Simulation summary

A Zn atom (bonded to 3 O; 3.43 Å from the defect) at interstitial H (charge -1; as H on metal; nearest metals Zn at 1.7 Å, Zn at 1.8 Å, Zn at 2.6 Å, Zn at 3.3 Å and Zn at 3.3 Å) in amorphous oxide of Ga and Zn in the atomic ratio 1:5 was studied in DFT (r2SCAN) (remark: not checked against measurements; a learned potential made the glass; usually not the lowest form at this charge; without the cell's charged background, about 0.2 eV higher per unit of positive charge; with the core hole its sign may differ), where its initial-state zinc 1s core-electron binding energy minus its mean value in the film without defects equals 0.74 eV and its initial-state ΔBE(Zn 1s) vs. the same atom without the defect equals 0.09 eV.
A Zn atom (bonded to 4 O; 3.86 Å from the defect) at an O vacancy holding one H (charge -1; as H on metal; the missing O was bonded to 2 In and 2 Zn; nearest metals In at 1.5 Å, In at 2.1 Å, Zn at 2.5 Å, Zn at 2.6 Å and Ga at 3.9 Å) in InGaZnO<sub>4</sub> in a low-density amorphous state at 5.24 g/cm³ was studied in DFT (r2SCAN) (remark: not checked against measurements; a learned potential made the glass; metals trap two of the electrons, and in HSE06 such forms are almost never as stable as charge +1; without the cell's charged background, about 0.2 eV higher per unit of positive charge; with the core hole its sign may differ), where its initial-state zinc 1s core-electron binding energy minus its mean value in the film without defects equals 0.05 eV and its initial-state ΔBE(Zn 1s) vs. the same atom without the defect equals 0.09 eV.
Within DFT (r2SCAN), a Zn atom (neighbours O at 1.92, 2.05, 2.10 and 2.12 Å; nearest metal Ga at 2.76 Å; 2.42 Å from the defect) at an O vacancy (charge +2; the missing O was bonded to 2 Ga and 2 Zn; nearest metals Ga at 2.1 Å, Zn at 2.4 Å, Zn at 2.8 Å, Ga at 3.0 Å and Zn at 3.4 Å) in amorphous Ga-Zn oxide (Ga:Zn = 1:2) (remark: not checked against measurements; a learned potential made the glass; includes a lasting rearrangement of the glass; without the cell's charged background, about 0.2 eV higher per unit of positive charge; with the core hole its sign may differ) is found to have an initial-state zinc 1s core-electron binding energy minus its mean value in the film without defects of 0.55 eV and an initial-state ΔBE(Zn 1s) vs. the same atom without the defect of 0.60 eV.
Within DFT (r2SCAN), a Zn atom (neighbours O at 1.94, 1.97 and 2.03 Å; H at 1.67 Å; nearest metal Zn at 2.78 Å; 1.67 Å from the defect) at an O vacancy holding two H (charge +2; as one H on metal and a hydroxyl; the missing O was bonded to 4 Zn; nearest metals Zn at 2.0 Å, Zn at 2.3 Å, Zn at 2.3 Å, Zn at 2.3 Å and Zn at 3.5 Å) in amorphous In-Ga-Zn oxide (In:Ga:Zn = 1:1:4) (remark: not checked against measurements; a learned potential made the glass; without the cell's charged background, about 0.2 eV higher per unit of positive charge; with the core hole its sign may differ) is found to have an initial-state zinc 1s core-electron binding energy minus its mean value in the film without defects of 0.65 eV and an initial-state ΔBE(Zn 1s) vs. the same atom without the defect of 0.82 eV.
Within DFT (r2SCAN), a Zn atom (bonded to 4 O; 3.87 Å from the defect) at interstitial H (charge -1; as a hydroxyl; nearest metals Ga at 2.4 Å, Ga at 2.4 Å, In at 2.6 Å, In at 2.6 Å and Ga at 3.0 Å) in a-InGaZnO (In:Ga:Zn = 1:3:2) (remark: not checked against measurements; a learned potential made the glass; it may ionize in a larger cell; metals trap two of the electrons, and in HSE06 such forms are almost never as stable as charge +1; without the cell's charged background, about 0.2 eV higher per unit of positive charge; with the core hole its sign may differ) is found to have an initial-state zinc 1s core-electron binding energy minus its mean value in the film without defects of 0.25 eV and an initial-state ΔBE(Zn 1s) vs. the same atom without the defect of 0.04 eV.
Within DFT (r2SCAN), a Zn atom (bonded to 4 O; 2.94 Å from the defect) at interstitial H (charge -1; as a hydroxyl; nearest metals Zn at 2.4 Å, Zn at 2.5 Å, In at 2.5 Å, Zn at 2.5 Å and In at 2.9 Å) in a-InGaZnO (In:Ga:Zn = 5:1:6) (remark: not checked against measurements; a learned potential made the glass; metals trap two of the electrons, and in HSE06 such forms are almost never as stable as charge +1; includes a lasting rearrangement of the glass; without the cell's charged background, about 0.2 eV higher per unit of positive charge; with the core hole its sign may differ) is found to have an initial-state zinc 1s core-electron binding energy minus its mean value in the film without defects of 0.01 eV and an initial-state ΔBE(Zn 1s) vs. the same atom without the defect of 0.03 eV.
Within DFT (r2SCAN), a Zn atom (bonded to 4 O; 3.79 Å from the defect) at interstitial H (charge -1; as H on metal; nearest metals Zn at 1.7 Å, Zn at 1.7 Å, Zn at 1.8 Å, Zn at 2.8 Å and In at 3.2 Å) in amorphous In-Zn oxide (In:Zn = 1:2) (remark: not checked against measurements; a learned potential made the glass; it may ionize in a larger cell; usually not the lowest form at this charge; without the cell's charged background, about 0.2 eV higher per unit of positive charge; with the core hole its sign may differ) is found to have an initial-state zinc 1s core-electron binding energy minus its mean value in the film without defects of -0.17 eV and an initial-state ΔBE(Zn 1s) vs. the same atom without the defect of -0.04 eV.
Within DFT (r2SCAN), a Zn atom (bonded to 4 O; 3.67 Å from the defect) at an O vacancy holding one H (charge -1; as H on metal; the missing O was bonded to 1 Ga and 2 Zn; nearest metals Ga at 1.8 Å, Zn at 2.0 Å, Zn at 2.6 Å, Zn at 3.2 Å and Zn at 3.7 Å) in a-InGaZnO (In:Ga:Zn = 1:1:2) (remark: not checked against measurements; a learned potential made the glass; it may ionize in a larger cell; metals trap two of the electrons, and in HSE06 such forms are almost never as stable as charge +1; includes a lasting rearrangement of the glass; without the cell's charged background, about 0.2 eV higher per unit of positive charge; with the core hole its sign may differ) is found to have an initial-state zinc 1s core-electron binding energy minus its mean value in the film without defects of 0.02 eV and an initial-state ΔBE(Zn 1s) vs. the same atom without the defect of 0.12 eV.
A Zn atom (bonded to 4 O; 3.96 Å from the defect) at an O vacancy (charge +2; the missing O was bonded to 2 In and 1 Zn; nearest metals In at 2.1 Å, In at 2.4 Å, Zn at 2.7 Å, Ga at 3.1 Å and Zn at 3.4 Å) in a-InGaZnO (In:Ga:Zn = 2:1:2) was studied in DFT (r2SCAN) (remark: not checked against measurements; a learned potential made the glass; without the cell's charged background, about 0.2 eV higher per unit of positive charge; with the core hole its sign may differ), where its initial-state zinc 1s core-electron binding energy minus its mean value in the film without defects equals 0.11 eV and its initial-state ΔBE(Zn 1s) vs. the same atom without the defect equals 0.01 eV.
Within DFT (r2SCAN), a Zn atom (with a share of the trapped electrons; neighbours O at 1.97, 2.00 and 2.01 Å; nearest metal Zn at 2.60 Å; 3.12 Å from the defect) at an O vacancy holding one H (charge -1; as H on metal; the missing O was bonded to 1 Ga and 3 Zn; nearest metals Ga at 1.7 Å, Zn at 2.0 Å, Zn at 2.7 Å, Zn at 3.1 Å and Zn at 3.2 Å) in a-InGaZnO (In:Ga:Zn = 1:3:6) (remark: not checked against measurements; a learned potential made the glass; it may ionize in a larger cell; metals trap two of the electrons, and in HSE06 such forms are almost never as stable as charge +1; without the cell's charged background, about 0.2 eV higher per unit of positive charge; with the core hole its sign may differ) is found to have an initial-state zinc 1s core-electron binding energy minus its mean value in the film without defects of 0.14 eV and an initial-state ΔBE(Zn 1s) vs. the same atom without the defect of 0.36 eV.
Within DFT (r2SCAN), a Zn atom (bonded to 3 O and 1 H; to 4 O without the defect; 2.04 Å from the defect) at an O vacancy holding one H (charge -1; as H on metal; the missing O was bonded to 1 In, 1 Ga and 2 Zn; nearest metals Ga at 1.7 Å, Zn at 2.1 Å, In at 2.5 Å, Zn at 2.9 Å and Zn at 3.5 Å) in a-InGaZnO (In:Ga:Zn = 4:2:3) (remark: not checked against measurements; a learned potential made the glass; it may ionize in a larger cell; metals trap two of the electrons, and in HSE06 such forms are almost never as stable as charge +1; without the cell's charged background, about 0.2 eV higher per unit of positive charge; with the core hole its sign may differ) is found to have an initial-state zinc 1s core-electron binding energy minus its mean value in the film without defects of 1.03 eV and an initial-state ΔBE(Zn 1s) vs. the same atom without the defect of 0.51 eV.
A Zn atom (bonded to 4 O; 2.49 Å from the defect) at interstitial H (charge -1; as a hydroxyl; nearest metals Zn at 2.3 Å, Zn at 2.3 Å, Zn at 2.4 Å, Zn at 2.5 Å and Zn at 2.7 Å) in amorphous oxide of In and Zn in the atomic ratio 1:3 was studied in DFT (r2SCAN) (remark: not checked against measurements; a learned potential made the glass; it may ionize in a larger cell; metals trap two of the electrons, and in HSE06 such forms are almost never as stable as charge +1; includes a lasting rearrangement of the glass; without the cell's charged background, about 0.2 eV higher per unit of positive charge; with the core hole its sign may differ), where its initial-state zinc 1s core-electron binding energy minus its mean value in the film without defects equals -0.42 eV and its initial-state ΔBE(Zn 1s) vs. the same atom without the defect equals -0.17 eV.
A Zn atom (bonded to 5 O; 3.90 Å from the defect) at an O vacancy holding one H (charge -1; as H on metal; the missing O was bonded to 3 In and 1 Zn; nearest metals In at 1.7 Å, In at 2.1 Å, In at 2.5 Å, In at 2.7 Å and Zn at 3.7 Å) in a-InGaZnO (In:Ga:Zn = 3:1:2) was studied in DFT (r2SCAN) (remark: not checked against measurements; a learned potential made the glass; it may ionize in a larger cell; metals trap two of the electrons, and in HSE06 such forms are almost never as stable as charge +1; without the cell's charged background, about 0.2 eV higher per unit of positive charge; with the core hole its sign may differ), where its initial-state zinc 1s core-electron binding energy minus its mean value in the film without defects equals -0.61 eV and its initial-state ΔBE(Zn 1s) vs. the same atom without the defect equals 0.09 eV.
A Zn atom (bonded to 4 O; 2.52 Å from the defect) at interstitial H (charge -1; as a hydroxyl; nearest metals Zn at 2.3 Å, Zn at 2.5 Å, In at 2.5 Å, In at 2.8 Å and Ga at 3.0 Å) in a-InGaZnO (In:Ga:Zn = 3:1:1) was studied in DFT (r2SCAN) (remark: not checked against measurements; a learned potential made the glass; metals trap two of the electrons, and in HSE06 such forms are almost never as stable as charge +1; includes a lasting rearrangement of the glass; without the cell's charged background, about 0.2 eV higher per unit of positive charge; with the core hole its sign may differ), where its initial-state zinc 1s core-electron binding energy minus its mean value in the film without defects equals 0.32 eV and its initial-state ΔBE(Zn 1s) vs. the same atom without the defect equals 0.15 eV.
A Zn atom (bonded to 3 O and 1 H; to 3 O without the defect; 1.69 Å from the defect) at interstitial H (charge -1; as H on metal; nearest metals Zn at 1.7 Å, Zn at 1.7 Å, In at 2.5 Å, Ga at 3.0 Å and Zn at 3.2 Å) in a-InGaZnO (In:Ga:Zn = 2:1:1) was studied in DFT (r2SCAN) (remark: not checked against measurements; a learned potential made the glass; usually not the lowest form at this charge; without the cell's charged background, about 0.2 eV higher per unit of positive charge; with the core hole its sign may differ), where its initial-state zinc 1s core-electron binding energy minus its mean value in the film without defects equals -0.17 eV and its initial-state ΔBE(Zn 1s) vs. the same atom without the defect equals -0.62 eV.